Calculated properties

| Compound | Space group | Functional | Result |
|---|---|---|---|
| MnRb2Cl4F2 | I4/mmm, no. 139 | r²SCAN+U+rVV10 shifted to the HSE06 gap | theoretical absorption onset energy minus bandgap 0.18 eV; E_onset (direct absorption, α = 10/μm) 2.78 eV; absorption coefficient at 589 nm from direct transitions 0.00 per μm; ideal solar cell efficiency η (thickness L = 0.5 μm, direct absorption) 13.8 % |
| V4TaZr | F-43m, no. 216 | r²SCAN | V spin moment magnitude (with SOC) 0.28 Bohr magnetons; net spin magnetic moment including spin–orbit interaction 1.78 μB per formula unit |
| Pt3K2CsP2 | R-3m, no. 166 | r²SCAN+rVV10 | ε′(633 nm) 1.3; ε_2 at 633 nm 7.5 |
| C20H8O6 | I41md | r²SCAN+rVV10 shifted to the HSE06 gap | theoretical absorption onset energy minus bandgap 0.03 eV; E_onset (direct absorption, α = 10/μm) 3.03 eV; absorption coefficient at 589 nm from direct transitions 0.00 per μm; ideal solar cell efficiency η (thickness L = 0.5 μm, direct absorption) 8.3 % |